With hybrid DFT (HSE06), we obtain for the O self-interstitial in wurtzite ZnO (charge +1, spin 1/2, about C1 symmetry, nucleus: Zn with 4 O at 1.91 to 2.07 Å, 2.07 Å from the atom with the most spin, mean of 2 alike) a quadrupole coupling constant of ⁶⁷Zn of 39.6 MHz, a nuclear quadrupole coupling asymmetry η of 0.10, an integrated spin magnetization in the atom's Voronoi volume of 0.006 electrons, a l = 0 projected spin population in the atom's PAW sphere of -0.002 electrons, an integrated p spin density inside the atomic PAW sphere of 0.001 electrons and a d contribution to the site's PAW-sphere spin magnetisation of 0.007 electrons.

With DD-PBE0 on HSE06 geometries, we obtain for a Zn-on-Ga antisite defect adjacent to substitutional Mg on the Zn site in ZnGaInO4 (P2/m) (Ga and Zn ordered in rows, charge 0, spin 1/2, about C1 symmetry, nucleus: Zn with 4 O at 1.94 to 1.99 Å, part of the defect, 2.54 Å from the atom with the most spin) a quadrupole coupling constant of ⁶⁷Zn of 6.02 MHz and an integrated spin magnetization in the atom's Voronoi volume of 0.007 electrons.